{"formula": "a-Al2O3 (7.2 OH/nm²)", "case": "MoO2Cl2 adsorbed on a full inhibitor layer of butyl(dimethylamino)dimethylsilane (bound by SiMe2(nBu)(NMe2) + H* → SiC6H15* + C2H7N; 2.7 per nm²), less one molecule per cell,, 1.11 nm² cell, gas at 10 Pa", "xc": "transition-state theory on r²SCAN+rVV10", "remark": "not checked against measurements; one patch of a glass that a learned potential made; the reference layer relaxed to a lower form; the slab has a lower form; with estimated vibrations", "log10 of the equilibrium fractional coverage by the intact molecule, ignoring reactions (400 °C)": -6.7}
{"formula": "Si3H8_ads → SiH3SiH2SiH2_ads + H_ads on silicon-terminated NiSi2(111)", "xc": "harmonic transition-state theory on rev-vdW-DF2", "remark": "this method missed its lab check on barriers", "log10 of the forward rate constant in s⁻¹ (200 °C)": 4.8, "log10 of the forward rate constant in s⁻¹ (300 °C)": 6.1, "log10 of the forward rate constant in s⁻¹ (400 °C)": 7.0, "log10 of the backward rate constant in s⁻¹ (300 °C, per site at unit coverages)": 0.5, "log10 of the reaction probability per collision from the gas (300 °C)": -6.2}
{"formula": "ZnO(10-10) (wurtzite, P6_3mc, bare surface)", "case": "reaction ZnCl2* + CH3CN(g) → ZnCl2(CH3CN)* at a top Zn atom (originally bonded to 3 O), 1.34 nm² cell", "xc": "HSE06-D3(BJ)//r²SCAN+rVV10", "remark": "not checked against measurements; a state may be metastable", "reaction energy of the ligand's uptake [eV]": -0.82}
{"formula": "gas-phase protolysis Hf(N(CH3)2)4 + HCl → Hf(N(CH3)2)3Cl + HN(CH3)2", "xc": "collision theory for hard spheres 5 Å across", "remark": "not checked against measurements; no saddle was found, and the real rate may be far lower", "log10 of an upper bound on the rate constant in cm³ molecule⁻¹ s⁻¹ (100 °C, high-pressure limit)": -9.4, "log10 of an upper bound on the rate constant in cm³ molecule⁻¹ s⁻¹ (200 °C, high-pressure limit)": -9.4, "log10 of an upper bound on the rate constant in cm³ molecule⁻¹ s⁻¹ (300 °C, high-pressure limit)": -9.3, "log10 of an upper bound on the rate constant in cm³ molecule⁻¹ s⁻¹ (400 °C, high-pressure limit)": -9.3}
{"formula": "gaseous LaMe", "case": "name: methyllanthanum", "xc": "ωB97M-V without VV10//ωB97X-D3(BJ)", "remark": "not checked against measurements", "mean static electronic polarizability [Å³]": 29.4}
{"formula": "formation of SiH* and Me-amd* from SiHN(C(CH3)(NCH3))(CH3)* on the Si-terminated (011) facet of IrSi (indexed with b < a < c)", "case": "Me-amd: N,N'-dimethylacetamidinate", "xc": "rev-vdW-DF2", "remark": "the saddle has no imaginary mode on a rigid slab", "N-Si distance in the transition state (breaking bond) [Å]": 2.11, "net Bader charge on the adsorbate in the transition state [e]": 0.18, "zero-point correction to the forward barrier [eV]": -0.04}
{"formula": "a-Si3N4 slab terminated by NH2 (4.3 nm⁻²) and NH (4.3 nm⁻²)", "case": "reaction [C2H3O2]* + MoF6 → F* + [C2H3O2]MoF5 at a full inhibitor layer of acetic acid (bound by AcOH + NH2* → C2H3O2* + NH3; 4.3 per nm²), less one molecule per cell,, 1.16 nm² cell", "xc": "HSE06-D3(BJ)//r²SCAN+rVV10", "remark": "not checked against measurements; its edge-sharing tetrahedra may be unusually reactive; one patch of a glass that a learned potential made; the by-product is still bonded; the slab has a lower form", "reaction energy (from the separated reactants to an intermediate that still holds the by-product) [eV]": 0.29}
{"formula": "a-TiO2 (4.1 OH/nm²)", "case": "tricarbonyl(trimethylenemethane)ruthenium adsorbed on a full inhibitor layer of bis(dimethylamino)dimethylsilane (bound by SiMe2(NMe2)2 + H* → SiC4H12N* + C2H7N; 2.0 per nm²), less one molecule per cell,, 1.46 nm² cell, gas at 10 Pa", "xc": "transition-state theory on optB88-vdW//r²SCAN+rVV10", "remark": "not checked against measurements; one patch of a glass that a learned potential made; with estimated vibrations", "log10 of the equilibrium fractional coverage by the intact molecule, ignoring reactions (250 °C)": -5.4}
{"formula": "NbI5* + SiH3* → NbI4* + SiH3I* on NbSi2(10-12) (Si termination)", "xc": "harmonic transition-state theory on r²SCAN+rVV10//rev-vdW-DF2", "remark": "the same calculation in rev-vdW-DF2 missed its lab check on barriers; the surface itself rearranges; only an estimate, as no saddle converged", "log10 of the backward rate constant in s⁻¹ (300 °C, per site at unit coverages)": 1.5}
{"formula": "the reaction CH3CH2CH2* → CH3CHCH2* + H* on Ir(211)", "xc": "rev-vdW-DF2", "C-H distance in the transition state (breaking bond) [Å]": 1.38, "magnitude of the transition state's imaginary frequency (rigid slab) [cm-1]": 420, "net Bader charge on the adsorbate in the transition state [e]": -0.01, "zero-point correction to the forward barrier [eV]": -0.11}
{"formula": "Si(111), with one Br on each top Si atom", "case": "etch step (*Si)3SiBr + Br(g) → (*Si)2SiBr2 + *Si• (Br• breaking the Si-Si back bond), 1.15 nm² cell", "xc": "r²SCAN+rVV10", "remark": "this method missed its lab check on barriers; a higher saddle may lie on the way; a ligand bridges two atoms, which the equation doesn't show; a lower path may exist; its electronic state is in doubt; other bonds change too; semilocal DFT tends to lower or remove radicals' barriers; the product isn't quite the equation's; the saddle covers only part of the step", "reverse barrier [eV]": 0.19}
{"formula": "ZrO2 in the polar orthorhombic Pca2_1 phase", "case": "(101) film at +2% biaxial strain, single domain, axis 1 the long one and 3 along the polarization as counted from fluorite", "xc": "DFT (LDA)", "remark": "not checked against measurements", "piezoelectric constant d33,f of a clamped film (along its normal) [pm/V]": -2.16}